Computed values

Li2Ga2Se3Te [C2] by PET-MAD-S 1.6+D3(BJ) (machine-learned potential) → shear modulus (Hill average) 18.10 GPa, Young's modulus (Hill average) 46.68 GPa, Poisson's ratio (Hill average) 0.290, longitudinal speed of sound in a polycrystal 3.719 km/s, transverse speed of sound in a polycrystal 2.024 km/s, elastic Debye temperature 232.0 K
Ba4Hf3SnO12 [P4/mmm, no. 123] by mBJ → mean electron effective mass 0.62 electron masses
Ba2ZrTiN4 [P4mm], -1.2% biaxial strain in the (001) plane by r2SCAN meta-GGA → lowest optical phonon at the zone centre (negative if imaginary) 79.01 cm⁻¹
BaCdIn3 [I-4m2, no. 119], uniaxially strained by +2% along [100], zero transverse strain by r2SCAN+SOC → density of states within about 0.2 eV of the Fermi level 0.332 states/eV per atom
MgCd2HgSSe3 [Pm, no. 6] by DFT (PBEsol) → bulk modulus 52 GPa
V2TaMoSi4 [Pmm2] by DFT (PBEsol) → lowest optical phonon at the zone centre (negative if imaginary) 95.47 cm⁻¹, electron-phonon coupling constant λ 0.487, electrons' mean free path at 300 K 4.434 nm
LaSb2O4Cl [P4/mmm] by r2SCAN meta-GGA → lowest optical phonon at the zone centre (negative if imaginary) 51.51 cm⁻¹
YInO3 [Pnma] by r2SCAN meta-GGA → lowest optical phonon at the zone centre (negative if imaginary) 46.13 cm⁻¹, mean electronic relative permittivity 4.222, long-wavelength refractive index (mean over directions) 2.055